vdW-DF3-opt2 gives the (100) facet of NbCu$_{2}$ [I4/mmm] (d$_{slab}$ = 8.1 Å) a workfunction of 4.55 eV.
r²SCAN predicts that a thin (110)-oriented layer of WIr$_{2}$Ga (t ≈ 10 Å, outermost Ga atoms replaced with Sn) has a workfunction of 4.46 eV.
vdW-DF-cx predicts that the (11$\bar{2}$0) facet of Nb$_{4}$V$_{2}$Mo$_{3}$ [P$\bar{3}$m1] (d$_{slab}$ = 6.7 Å) has a workfunction of 4.28 eV.
r2SCAN+SOC predicts that the (110) facet of MgTaIrZn [F$\bar{4}$3m] (d$_{slab}$ = 4.4 Å) has a workfunction of 4.13 eV.